| compound | space group | system | expt. | method | remark | result |
|---|---|---|---|---|---|---|
| Ag3Ge2Zn3 | No. 25 | +1.6% (001) biaxial strain | - | r2SCAN meta-GGA | doubtful | strain energy Es 2.019 meV per atom |
| Fe9MnPdPt | No. 6 | - | - | PET-OMat-S (machine-learned potential) | without LO-TO splitting | top zone-centre optical mode 284 cm-1 |
| GaN3ScY | No. 156 | - | - | MACE-MPA-0 (machine-learned potential) | - | lowest optical phonon frequency at Γ (imaginary shown as negative) 63.06 cm-1 |
| InS | - | two-dimensional structure, uniaxial ΔL/L0 = +1.6% along the in-plane direction orthogonal to a shortest lattice vector | - | PBEsol+D3(BJ) | doubtful | hole effective mass (harmonic mean over directions) 3.205 m_0 |
| Cd3HgS4 | No. 156 | - | - | DFT (PBEsol) | - | electron effective mass 0.07 m_0 |
| B2N3Sc | No. 8 | +1.5% (001) biaxial strain | - | DFT (PBE) | - | lattice parameter a 10.98 Å; b 2.729 Å; c-axis lattice parameter 7.448 Å; D_calc 3.336 g cm⁻³; mean NN distance 1.590 Å; shortest Sc–neighbor distance in the first coordination shell 1.991 Å |
| MoN2Nb | No. 164 | (11-20) in-plane biaxial strain of +3%, no out-of-plane cell relaxation | - | DFT (PBEsol) | - | density of states within about 0.2 eV of the Fermi energy 0.435 states/eV per atom; strain energy Es 46.86 meV per atom; direction-averaged in-plane stress σip (positive for tension) 23.11 GPa |
| HfN2W | No. 187 | under 4 GPa | - | DFT (PBEsol) | - | cell volume per atom 10.5 Å³ per atom |
| HfNbO4 | P-4m2 | +3.6% uniaxial strain along [001] | - | DFT (PBEsol) | - | density of states within about 0.2 eV of the Fermi energy 0.655 states/eV per atom; strain energy Es 10.89 meV per atom; axial stress under uniaxial loading (tensile positive) 9.125 GPa |
| Ge3SnTe4 | No. 12 | - | - | PET-MAD-S 1.6 (machine-learned potential) | - | lowest optical phonon frequency at Γ (imaginary shown as negative) -82.44 cm-1 |
| EuGe2-type CaSi2 | - | - | CaSi2 (Cc type, tetragonal): band gap = 0 eV (a metal, no gap) | PBE+SOC | - | theoretical electronic band gap 0.00 eV |
| CCaFeO2 | No. 123 | constrained to the SrFeCO2 lattice | - | vdW-DF-C09 | - | net magnetic moment μ 0.34 μB per atom |
| NaO | No. 189 | -2.4% (11-20) biaxial strain | - | PBE0@PBE | - | theoretical Eg^dir 5.160 eV |
| CMo4N3Ti8 | No. 164 | under 12 GPa | - | r2SCAN meta-GGA | - | cell volume per atom 12.5 Å³ per atom |
| K3O8Ta | No. 121 | - | - | HSE06@PBE | - | theoretical Eg^dir 5.764 eV |
| NbO6Zr2 | No. 164 | -0.5% (11-20) biaxial strain | - | PET-OMat-S (machine-learned potential) | - | cell volume per atom 10.9 Å³ per atom |
| NbReS2Se2 | P3m1 | - | - | DFT-LDA | - | density of states within about 0.2 eV of the Fermi energy 0.747 states/eV per atom |
| Hg2SSe | No. 156 | - | - | DFT (PBEsol) | - | configurational energy (Cm ordering taken as zero) 1.740 meV per atom |
| LaO3Y | No. 156 | - | - | PET-OMat-S (machine-learned potential) | - | cell volume per atom 15.2 Å³ per atom |
| GePt2Si | No. 31 | under 5 GPa | - | MACE-MPA-0 (machine-learned potential) | - | cell volume per atom 15.5 Å³ per atom |
| GeSi | No. 51 | - | - | DFT (PBEsol) | - | cell volume per atom 21.3 Å³ per atom |
| AsGePd | No. 216 | - | - | MACE-MPA-0 (machine-learned potential) | - | G_Hill 11.48 GPa; modulus of elasticity (Hill average) 32.94 GPa; c11 109.1 GPa; c12 70.55 GPa; c44 8.01 GPa; Poisson's ratio (Voigt–Reuss–Hill average) 0.434 |
| CGeSiSn | No. 25 | - | - | optB88-vdW | - | formation energy 0.45 eV atom⁻¹ |
| FeMnNi6 | No. 123 | (001) in-plane biaxial strain of +1.6%, no out-of-plane cell relaxation | - | DFT-LDA | - | density of states within about 0.4 eV of the Fermi energy 1.044 states/eV per atom; spin polarization near EF -11.89 %; largest atomic spin magnetic moment 2.920 μB; strain energy Es 8.193 meV per atom; direction-averaged in-plane stress σip (positive for tension) 7.612 GPa |